DFT results

DFT (r2SCAN) predicts that an O atom (bonded to 2 In and 1 Ga at 1.83 to 2.11 Å) (the higher in coupling of 2 such) in a-In-Ga-O (cation ratio In:Ga = 3:1) (defect-free, quenched sample 2) (remark: such values missed their lab check; a learned potential made the glass) has a C_Q (e²qQ/h) of ¹⁷O of 5.74 MHz and an asymmetry η_Q of the quadrupole coupling tensor of 0.63.
RPBE//r2SCAN+rVV10 gives the reaction Si* + TaCl5(g) → [1 Ta in Si's place, with 1 Cl adsorbed]* + SiCl4(g) at a top Si atom (originally bonded to 4 O) on a-SiO2 with free OH at 1.4 per nm² (1.45 nm² cell) (remark: not checked against measurements; one patch of a glass that a learned potential made; the site is in a strained three-membered ring; the surface is metastable, as it has a lower form) a conversion-step reaction energy (negative = exothermic) of 0.04 eV.
r2SCAN+rVV10 predicts that a full inhibitor layer of thiophene (bound by thiophene → C4H3S* + ½ H2) on clean TiN(100) (1.78 nm² cell, 3.9 molecules per nm²) (remark: its electronic state is in doubt; this layer may not form) has a diameter of the largest hole left once the weakest-bound molecule is removed of 3.9 Å, a fractional surface coverage by the molecules' van der Waals spheres of 0.89, a maximum pinhole diameter of 2.0 Å and a ⟨z_top⟩ of the adsorbed molecules relative to the surface of 5.1 Å.
harmonic transition-state theory on RPBE//rev-vdW-DF2 predicts that the reaction CNH2* → NH2* + C* on Ni/Si-terminated NiSi(111) (remark: the surface itself rearranges) has a log₁₀(k_−1/s⁻¹), reverse step, per site with θ = 1 for each reacting adsorbate, T = 300 °C of 0.1.
r2SCAN-D4//PBE0-D3(BJ) gives the gas-phase reaction NbCl5(SMe2) → NbCl5 + Me2S (remark: not checked against measurements) a bond-breaking enthalpy at 298 K of 80.6 kJ mol⁻¹.
DFT (r2SCAN) gives an O atom (bonded to 1 In, 1 Ga and 1 Zn; 3.85 Å from the defect) at interstitial H (charge -1; as a hydroxyl; nearest metals Ga at 2.3 Å, Zn at 2.6 Å, In at 2.8 Å, In at 2.8 Å and Zn at 2.9 Å) in low-density a-InGaZnO4 (ρ = 5.53 g/cm³) (remark: such values missed their lab check; a learned potential made the glass; it may ionize in a larger cell; metals trap two of the electrons, and in HSE06 such forms are almost never as stable as charge +1; includes a lasting rearrangement of the glass) a C_Q (e²qQ/h) of ¹⁷O of 5.52 MHz and an asymmetry η_Q of the quadrupole coupling tensor of 0.80.
r2SCAN ΔSCF on r2SCAN+rVV10 geometries predicts that a Xe atom (no bond to the surface) of reacted XeF2 (split into Xe (with no bond to the surface) and 2 × F (on Hf)) on amorphous HfO2 with a surface OH density of 6.7 nm⁻² (coverage 0.84 per nm²) (remark: its lab check passed, but had no case like this; one small patch, and a learned potential made the glass; other products may be lower) has a Xe 3d5/2 core-electron binding energy (CEBE) from the adsorbate-free substrate's vacuum level on a scale anchored to one measured line of 674.63 eV.
CCSD(T)//ωB97X-D3(BJ) predicts that the gas-phase dissociative electron attachment e⁻ + WF2Cl → WFCl⁻ + F (remark: not checked against measurements; a ground state's spin is unsure) has a minimum energy thermochemically required for the reaction at 0 K of 3.81 eV.
B2GP-PLYP-D3(BJ)//ωB97X-D3(BJ) gives the dissociative attachment process e + IF4 → F⁻ + IF3 in the gas phase (remark: not checked against measurements) a minimum energy thermochemically required for the reaction at 0 K of -1.53 eV.
DD-r2SCAN predicts that an interstitial carbon atom (C_{i}) in corundum (aluminum oxide) (net spin 1 μB at charge -1 and 0 μB at charge -2) (remark: such values missed their lab check) has a photon energy of vertical emission on electron capture at charge -1, if radiative of 1.29 eV, an optical ionization energy (vertical) for electron detrapping from charge -2 of 5.33 eV, a vertical transition energy for radiative hole capture, initial charge state -2 of 4.82 eV and a vertical optical ionization energy, hole to the valence band, initial charge state -1 of 8.86 eV.
r2SCAN+rVV10 gives cation-codoped polar orthorhombic ZrO2 containing Sc (6.25% of cation sites) and Ta (6.25% of cation sites) (stress-free, one quasi-random Zr28Sc2Ta2O64 cell, uniform polarization reversal with the polar and spacer layers swapping roles) (remark: not checked against measurements) an energy of the switched state referenced to the as-built state, dopants staying on the same sites of 1.1 meV per formula unit and a c-axis spontaneous polarization, half the polarization change on switching of 53.8 μC/cm².
hybrid DFT (HSE06) predicts that a substitutional strontium impurity (Sr_{Si}) in silicon-I (remark: not converged with the cell's size) has an E_ZPL (electron capture, initial charge +1) of 0.65 eV, a lattice relaxation energy for electron capture by the +1 charge state of 0.06 eV, a peak photon energy emitted if electron capture by the +1 charge state is radiative of 0.59 eV and a PL FWHM (300 K, electron capture, initial charge +1) of 0.13 eV.
PBEsol ΔSCF on r2SCAN+rVV10 geometries predicts that a W atom (bonded to 2 O and 2 Cl) of gaseous dichlorodioxotungsten (WO2Cl2) (isolated molecule) (remark: its lab check passed, but lacked some of these elements; less sure for a transition metal in a compound) has a W 4f7/2 binding energy shift relative to W bonded to 6 F in gas-phase WF6 of -3.25 eV.
PBE0-D3(BJ)//ωB97X-D3(BJ) gives the electron-induced loss of a singly charged chlorine cation from gas-phase GeH3Cl leaving neutral GeH3 and 2 free electrons (remark: not checked against measurements) a minimum energy thermochemically required for the reaction at 0 K of 17.04 eV.
r2SCAN+rVV10 gives Si0.5Ge0.5(100)-(2×1), initially with one Cl on each dimer atom, in which 1.6 Cl per nm² have been swapped for F (1.23 nm² cell) (remark: from a provisional projection; one random arrangement of the alloy) a mean back-bond ICOHP before the modification step for surface silicon that takes up 1 added F (only bonds to germanium and silicon that remain intact) of -5.27 eV and an average ICOHP of intact back bonds to Ge and Si after modification, for surface Si bonded to 1 added F of -5.43 eV.
DFT (r2SCAN) predicts that a stack of nitrided SiO2 on Si(110) (interface 2) (remark: one small model of the interface; the same calculation in HSE06 missed its lab check) has a ΔE_V = E_V(Si) − E_V(a-SiO2) of 3.07 eV and a ΔE_C = E_C(a-SiO2) − E_C(Si) of 2.53 eV.
rev-vdW-DF2//r2SCAN+rVV10 gives the reaction N-H* + SiCl4 → N-SiCl3* + HCl (first ligand exchange) on β-Si3N4(0001) with 6.0 NH2 and 6.0 NH per nm² (1.50 nm² cell) (remark: not checked against measurements) an adsorption energy before reaction (negative if bound) of -0.36 eV, a reaction energy from separated reactants to separated products of -0.29 eV, a reaction energy ΔE, separated reactants → adsorbed products (before desorption) of -0.15 eV and an E_des (product) of -0.14 eV.
LC-ωPBE-D3(BJ)/SMD//B3LYP-D4 predicts that the aqueous cleavage of the Ge-Ge bond of GeH2(OH)-GeH3 (a cluster model of germanium) by OH⁻ (3 further explicit waters, etchant at 1 mol/L, associative path) (remark: this method missed its lab check; ωB97M-V's barriers for Ge and SiGe are far above those from measured etch rates) has a Gibbs energy of activation at 25 °C taken as the largest increase from the reactants or any preceding minimum of 87.9 kJ mol⁻¹ and a log10(k_Eyring/s⁻¹) per bond at 25 °C with 1 mol/L etchant of -2.6.
optB88-vdW//rev-vdW-DF2 predicts that H2 adsorbed on Ru(0001) precovered with 1.9 dmbd per nm² (1.59 nm² cell, dmbd: 2,3-dimethylbutadiene) (remark: the same calculation in rev-vdW-DF2 missed its lab check on clean surfaces; an adsorbed state may be short-lived) has an adsorption energy E_ads (negative = bound) of -0.30 eV.
rev-vdW-DF2 predicts that HCOOH adsorbed on Rh(211) precovered with 1.7 hfac per nm² (1.78 nm² cell, hfac: hexafluoroacetylacetonate) (remark: the search may have missed a lower arrangement of the layer) has a minimum adsorbate–surface O–Rh distance of 2.12 Å, a largest O-C bond length inside the adsorbate of 1.30 Å, a r(C–H) within the adsorbate of 1.10 Å and a r(O–H) within the adsorbate of 1.01 Å.
CCSD(T)//ωB97X-D3(BJ) gives the electron-induced loss of a singly charged oxygen cation from gas-phase P(O)H leaving neutral PH and 2 free electrons (remark: not checked against measurements) a minimum energy thermochemically required for the reaction at 0 K of 19.30 eV.
B3LYP-D4/C-PCM gives the second transition state in the aqueous cleavage of the B-O bond of [B(OH)3-OH]⁻ by H2O2 (keeping its O-O bond) (3 further explicit waters, etchant at 1 mol/L, dissociative path; at this point: B-O forms) a r(B–O_leaving) of 3.846 Å, an imaginary frequency (absolute value) of 170 cm^-1, a B···O distance for the bond being formed of 2.202 Å and an angle between the incoming and leaving groups at the reaction center of 40 deg.
B3LYP-D4/C-PCM gives the third transition state in the aqueous cleavage of the In-O bond of [In(OH)3-OSi(OH)3]⁻ (a cluster model of a silicate of In) by HCl (3 further explicit waters, etchant at 1 mol/L, its parts already together, a path on which the metal first binds the new group; at this point: In-O breaks) a r(In–O_leaving) of 3.145 Å and an imaginary frequency (absolute value) of 40 cm^-1.
DD-PBE0 + transition-state theory with r2SCAN prefactors predicts that O-site vacancy in the amorphous phase of In2O3 (180-atom sample no. 5) (remark: a learned potential made the glass; not checked against measurements) has a log10(D [cm²/s]) (q = +2, T = 100 °C) of -17.1, a log10(D [cm²/s]) (q = +2, T = 200 °C) of -13.9, a log10(D [cm²/s]) (q = +2, T = 300 °C) of -11.7 and a log10(D [cm²/s]) (q = +2, T = 400 °C) of -10.2.
DFT (r2SCAN) gives an O atom (bonded to 2 Ga and 1 Zn; to 1 In and 2 Ga without the defect; 4.00 Å from the defect) at interstitial H (charge +1; as a hydroxyl; nearest metals Zn at 2.3 Å, Zn at 2.4 Å, In at 2.6 Å, In at 2.6 Å and In at 2.8 Å) in a-InGaZnO (In:Ga:Zn = 3:1:2) (remark: not checked against measurements; a learned potential made the glass; without the cell's charged background, about 0.2 eV higher per unit of positive charge; with the core hole its sign may differ) an initial-state O 1s core-level shift (CLS) from the mean O binding energy in the defect-free film of 0.56 eV and an initial-state O 1s core-level binding energy shift relative to the same atom in the defect-free structure of 0.09 eV.
PBE0-D3(BJ)//ωB97X-D3(BJ) predicts that gaseous RuHF2⁺ (triplet, cation of: difluorohydridoruthenium) has an E_el(quintet) − E_el(triplet) of 0.06 eV.
r2SCAN+rVV10 with HSE06 band edges gives an interstitial nitrogen atom (N_{i}) in 2H-molybdenum diselenide (remark: a lower state may be missing) an E_ZPL (electron capture, initial charge 0) of 0.75 eV, a lattice relaxation energy for electron capture by the 0 charge state of 0.15 eV, a mean phonon energy ħω for electron capture at q = 0 of 23 meV, a Huang–Rhys factor (lower bound) for electron capture in the 0 charge state of 6.6, a classical nonradiative multiphonon (NMP) barrier for electron capture in charge state 0 of 0.57 eV and a PL FWHM (300 K, electron capture, initial charge 0) of 0.22 eV.
rev-vdW-DF2 predicts that surface-bound NO on the mixed Co/Si-terminated (100) plane of CoSi (1.17 nm² cell) (remark: lies above a mixture of thinner and denser layers in rev-vdW-DF2) has a work function at an adsorbate density of 11.1 nm⁻² of 5.68 eV, a mean atoms-in-molecules (Bader) net charge per adsorbate at 11.1 per square nanometre of -0.61 e, a work function at an adsorbate density of 11.9 nm⁻² of 6.00 eV and a mean atoms-in-molecules (Bader) net charge per adsorbate at 11.9 per square nanometre of -0.56 e.
rev-vdW-DF2 predicts that the band of the up-and-down vibration of H bonded to three W (mixed with the in-plane vibration of H bonded to three W; 2 modes per cell) at the reacting site after the step H2 → H* + H* (H2 dissociates at a bond to H) on adsorbate-free W(110) (1.1 nm² cell) (remark: such values missed their lab check in r2SCAN+rVV10; the product may have lower forms) has an intensity-weighted ⟨ν̃_harm⟩ of 1231 cm^-1.
PBE0-D3(BJ)/SMD//B3LYP-D4 with no outer waters and a literature proton hydration energy predicts that the deprotonation of [CoF(H2O)5]²⁺ in water to give [CoF(OH)(H2O)4]⁺ and H⁺ (remark: the same calculation in ωB97M-V/SMD missed its lab check; the method's mean absolute error on like measurements is 4.1 log units) has a pKa (25 °C) of -2.0.
RPBE//rev-vdW-DF2 predicts that atomic F adsorbed on Si-terminated PtSi(011) (axes b < a < c) (1.58 nm² cell) (remark: not checked against measurements; the surface itself rearranges; at best metastable in rev-vdW-DF2; may be far too high, as forms that rebuild the surface were set aside) has an average formation energy per adsorbed species at 11.4 per square nanometre, relative to F2 in the gas phase of -3.39 eV.
r2SCAN + Kubo-Greenwood on PBEsol geometries predicts that a random distribution of Sc on the Al sublattice of scandium trialuminide (Pm-3m) (2.9 per 100 lattice sites, or 4% of the Al sites, atoms at rest, averaged over directions) (remark: not checked against measurements) has a residual resistivity ρ_0 of 37.9 μΩ·cm and a residual electrical resistivity normalized by defect concentration of 13 μΩ cm per % of sites.